low-density non-crystalline InGaZnO$_4$ (mass density 5.24 g/cm³), metal with a share of the trapped electrons at an O vacancy holding one H (charge -1; with two electrons trapped on metals)
functional: r2SCAN meta-GGA
remark: such values missed their lab check, which had only other elements; a learned potential made the glass; some sites may ionize in a larger cell; some sites include a lasting rearrangement of the glass; most sites are probably less stable than at charge +1
mean abs(C_Q) of ¹¹⁵In over 23 sites where the atom is In: 286 MHz
minimum magnitude of the ¹¹⁵In quadrupolar coupling constant C_Q over 23 In sites: 132 MHz
highest absolute value of C_Q(¹¹⁵In) across 23 sites occupied by indium: 442 MHz
site-to-site variation in the absolute ¹¹⁵In quadrupole coupling constant C_Q (1σ, 23 indium sites): 82 MHz
average magnitude of C_Q = e²qQ/h for ¹¹⁵In over the 12 sites with In–O coordination number 3: 303 MHz
average magnitude of C_Q = e²qQ/h for ¹¹⁵In over the 9 sites with In–O coordination number 4: 277 MHz